Task: estimate the r²SCAN with a full core hole result for an O atom (neighbours Zn at 2.09 Å (which has 4 O), In at 2.11 Å (5 O), In at 2.19 Å (6 O), In at 2.22 Å (5 O); 2.65 Å from the defect) at an O vacancy (charge 0; the missing O was bonded to 2 In and 1 Ga; nearest metals Ga at 1.7 Å, In at 2.0 Å, In at 2.5 Å, Zn at 2.9 Å and In at 3.0 Å) in InGaZnO4 (amorphous, quench rate = 270 K/ps) (remark: such values missed their lab check; a learned potential made the glass).
Answer: O K-edge XAS onset shift vs. the same atom in the defect-free structure -0.55 eV and O K-edge NEXAFS centroid shift referenced to the same atom without the defect -0.24 eV

Q: What does LAK with a full core hole on r²SCAN geometries give for an O atom (neighbours Ga at 1.86 Å (which has 4 O), In at 2.25 Å (5 O), In at 2.35 Å (6 O), In at 2.41 Å (6 O); 2.4 Å from the defect) at an O vacancy (charge 0; the missing O was bonded to 1 In and 2 Ga; nearest metals Ga at 1.7 Å, Ga at 2.0 Å, In at 2.4 Å, In at 2.9 Å and Ga at 3.7 Å) in non-crystalline In-Ga oxide of metal composition In:Ga = 2:1 (remark: such values missed their lab check; a learned potential made the glass; it may ionize in a larger cell)?
A: The O K-edge XAS onset shift vs. the same atom in the defect-free structure is -0.48 eV and the O K-edge NEXAFS centroid shift referenced to the same atom without the defect is -0.21 eV.

Q: What does r²SCAN with half a core hole give for an O atom (neighbours In at 2.18 Å (which has 5 O), In at 2.26 Å (6 O), In at 2.28 Å (6 O), In at 2.32 Å (5 O); 2.53 Å from the defect) at an O vacancy (charge +2; the missing O was bonded to 4 In; nearest metals In at 2.3 Å, In at 2.4 Å, In at 2.6 Å, In at 2.7 Å and Ga at 3.3 Å) in amorphous In-Ga-Zn-O (In:Ga:Zn = 3:2:1) (remark: such values missed their lab check; a learned potential made the glass; the structure isn't a minimum in HSE06)?
A: The O K-edge XAS onset shift vs. the same atom in the defect-free structure is -0.17 eV and the O K-edge NEXAFS centroid shift referenced to the same atom without the defect is 0.04 eV.